At the HSE06 hybrid DFT level, the (100) face of Y3Cu2 in Cmmm (film thickness 8.9 Å) shows a density of states N(E) averaged over approximately E_F ± 0.2 eV of 0.711 states/eV per atom.
At the r2SCAN+D3(BJ)-ATM level, the (110) face of ordered Cd0.75Hg0.25O in Pmn21 (film thickness 9.6 Å) shows an EA of 5.37 eV.
At the WC level, NbNi2Al3 in P4/mmm shows a wavenumber of the lowest-lying optical phonon at the Brillouin zone centre (negative if imaginary) of 128.7 1/cm.
According to r2SCAN+rVV10, the (11-20) face of NiAs-type PdTe (film thickness 8.3 Å) (remark: doubtful: it includes the strain energy of another functional's geometry) has a γ_surf of 0.70 J/m².
According to N12, Ag2Sn3Se8 in C2/m has a calculated energy band gap of 0.00 eV.
According to HSE06 hybrid DFT, delta-SrSiO3 has a calculated widest gap in the density of states around E_F of 6.187 eV and a calculated energy of the lowest unoccupied state relative to the highest occupied state of 6.187 eV.
According to r2SCAN meta-GGA, the (100) surface of Zr2Ta2WC5 in C2/m (18.4 Å film) has an avg. NN distance r_NN of 2.155 Å, an extent of the slab's atomic coordinates along the surface normal of 17.21 Å and a shortest interatomic distance of 1.885 Å.
According to r2SCAN meta-GGA, the (010) face of NbCoP in Pnma (film thickness 3.6 Å) has a calculated energy band gap of 0.00 eV.
At the MACE-MPA-0 (machine-learned potential) level, the (100) face of Ti2PdNi2 in P4/mbm (film thickness 13.5 Å) shows a γ_surf of 2.03 J/m².
According to BEEF-vdW, neutral H_i in SrZrCu10 in Pmmm (calculated in a cell of 24 atoms) has a density of states N(E) averaged over approximately E_F ± 0.4 eV of 0.491 states/eV per atom.
At the vdW-DF2 level, Al_B in Pd2B in Pnnm (1 of 8 replaced) shows a density of states N(E) averaged over approximately E_F ± 0.4 eV of 0.306 states/eV per atom.
According to PBEsol+DMFT, the (100) face of NbGeAs in P4/nmm (film thickness 5.3 Å) has a largest paramagnetic-state d-shell local moment at long times of 0.277 Bohr magnetons, a largest equal-time local magnetic moment of any d shell of 1.791 Bohr magnetons and a mass enhancement m*/m of 1.140.
According to HSE06 hybrid DFT, Cd_In in Mg4Ag3In in P4/mmm (1 of 4 replaced) has a substitution energy E_sub of -0.08 eV.
According to r2SCAN meta-GGA, neutral V_Sn (site 3 of 4) in AuCu7Sn8 in P-3m1 (48-site supercell, all Δμ = 0 relative to the elemental phases) has a defect formation enthalpy ΔH_f of 1.54 eV.
According to HSE06 hybrid DFT, the (11-20) face of Ti3TaIn2 in P-3m1 (film thickness 9.3 Å) has a calculated energy band gap of 0.00 eV.
According to DFT-LDA, Na2CdTiO4 in I-4 (remark: doubtful: it includes the strain energy of another functional's geometry) has an E_form of -2.25 eV per atom.
At the HSE06 hybrid DFT level, the (11-20) surface of NbAuAl in P63/mmc (8.8 Å film) (remark: doubtful: it includes the strain energy of another functional's geometry) shows a γ_surf of 1.72 J/m².
According to r2SCAN meta-GGA, Mo_W in VW2CN2 in P-6m2 (1 of 8 replaced) has a substitution energy E_sub of -0.17 eV.
According to HSE06 hybrid DFT, Sc3Au2Cu in P4/mmm has a calculated energy band gap of 0.00 eV.
According to DFT (PBEsol), Ta2WMo5 in Fmmm has a density of states N(E) averaged over approximately E_F ± 0.4 eV of 0.492 states/eV per atom.
According to r2SCAN+D3(BJ), a nanosheet of Sb2Te3 in P-3m1 (2 layers thick) has an avg. NN distance r_NN of 3.025 Å, a vertical height h between the lowest and highest atoms of 17.97 Å and a mean interlayer spacing ⟨d⟩ of 10.60 Å.
At the DFT (PBEsol) level, K replacing Rb (4-fold site) in PdRb₂O₂ in Cmc2₁ (on 1 of 12 sublattice sites) shows a substitution energy E_sub of -0.16 eV.
According to HISS, a sheet of SnGeSTe in Pm (1 layer) (remark: doubtful) has a valence band maximum below the vacuum level of 5.03 eV.
According to r2SCAN meta-GGA, In4Ga2PAs5 in Pm has a cell parameter a of 7.271 Å, a b lattice parameter of 4.187 Å and a c lattice constant of 10.27 Å.